Calculated properties

| crystal | space group | system | theory | remark | calculated band gap [eV] |
|---|---|---|---|---|---|
| ZrRhCoAl | F-43m, No. 216 | - | HISS | not the ground state | 0.0 |
| Ga3Al3TeSe2S3 | P31m, No. 157 | (0001)-plane biaxial strain: -1% | TASK | - | 2.3 |
| VNi8 | I4/mmm, No. 139 | - | PBEsol+DMFT | - | 0.0 |
| BaPd2Au | R-3m, No. 166 | - | DFT-HSE06 | - | 0.0 |
| SrPtAl | P-62m | on the lattice of CaPtAl | DFT-HSE06 | - | 0.0 |
| HfAg5 | P4/mmm, No. 123 | (001)-plane biaxial strain: +2% | r2SCAN+SOC | - | 0.0 |
| HfIrCu | Cmcm, No. 63 | (010)-plane biaxial strain: -1.6% | DFT-HSE06 | - | 0.0 |
| TaMoVCrC2 | P4mm, No. 99 | +2% [110] uniaxial strain, lateral dimensions fixed | DFT-HSE06 | - | 0.0 |